DFT results

formula, space group, method, result
ordered HfNiSi₁.₂₅Ge₀.₇₅, No. 8, DFT-PBEsol, density 9.267 g/cm³; mean distance to the nearest neighbour 2.358 Å; lattice constant a 7.225 Å; lattice constant b 7.761 Å; lattice constant c 8.547 Å; β of the conventional cell 102.2 °
Cu₄MnZr, No. 216, DFT-PBEsol, density 8.265 g/cm³; mean distance to the nearest neighbour 2.555 Å; lattice constant a 6.852 Å; mean distance from Cu to its 6 nearest neighbours 2.423 Å
PtSnZrSe₅S, No. 8, r2SCAN+rVV10, density 6.458 g/cm³; mean distance to the nearest neighbour 2.557 Å; lattice constant a 18.90 Å; lattice constant b 3.750 Å; lattice constant c 6.036 Å; β of the conventional cell 90.48 °
Sn₃RuCoZr₃, No. 190, DFT-r2SCAN, density 8.368 g/cm³; mean distance to the nearest neighbour 2.783 Å; lattice constant a 7.368 Å; lattice constant c 6.666 Å; mean distance from Co to its 9 nearest neighbours 2.786 Å; mean distance from Ru to its 9 nearest neighbours 2.806 Å
Pb₃Sn₅Se₈, No. 8, rev-vdW-DF2, density 6.889 g/cm³; mean distance to the nearest neighbour 2.797 Å; lattice constant a 8.826 Å; lattice constant b 8.548 Å; lattice constant c 12.59 Å; β of the conventional cell 110.3 °
ordered RbAu₃Sn₀.₅Si₀.₅, No. 160, DFT-r2SCAN, density 9.702 g/cm³; mean distance to the nearest neighbour 2.714 Å; lattice constant a 6.966 Å; lattice constant c 18.32 Å; mean distance from Si to its 6 nearest neighbours 2.503 Å; mean distance from Sn to its 6 nearest neighbours 2.747 Å
Cd₂BaCs₂S₄, No. 12, DFT-HSE06, density 4.257 g/cm³; mean distance to the nearest neighbour 2.837 Å; lattice constant a 17.00 Å; lattice constant b 4.399 Å; lattice constant c 8.433 Å; β of the conventional cell 110.7 °
Pb₃SnRh₂, No. 42, DFT-r2SCAN, density 12.14 g/cm³; mean distance to the nearest neighbour 2.858 Å; mean distance from Sn to its 15 nearest neighbours 3.328 Å; mean distance from Pb to its 15 nearest neighbours 3.334 Å